Computed values

| formula | space group | system | functional | remark | result |
|---|---|---|---|---|---|
| Br2ISc | C2/m | - | r²SCAN | doubtful | hole mass (harmonic mean over directions) 0.839 m_e |
| Mn2O6TiZn | R3 | +1.5% biaxial strain in the (0001) plane, other dimensions held | r2SCAN+rVV10 | doubtful | hole mass (harmonic mean over directions) 3.409 m_e |
| LiNb13O33 | C2/m | +0.75% shear strain between [100] and [010] | GGA-PBEsol | doubtful: the cells may differ in a second way, such as a distortion that only some of them made, so their differences needn't come from the stated change | hole mass (harmonic mean over directions) 7.873 m_e; energy relative to the unstrained cell 0.023 meV/atom |
| cinnabar (mercury sulfide) | - | +3% shear strain between [1-100] and [11-20] | vdW-DF | - | hole mass (harmonic mean over directions) 1.032 m_e; energy relative to the unstrained cell 1.117 meV/atom; shear stress 0.495 GPa |